According to rev-vdW-DF2, the (110) surface of VIr2Zn (P4/mmm) (5.9 Å film) (remark: doubtful: it includes the strain energy of another functional's geometry) has a surface energy per unit area of 2.74 J/m^2.